## Pd1 Sc1 (space group Pnma)
r2SCAN meta-GGA results
formation energy: -0.89 eV/atom
experiment: Pd1 Sc1 (phase not stated): formation enthalpy -179 kJ/mol (298 K, high temperature calorimetry)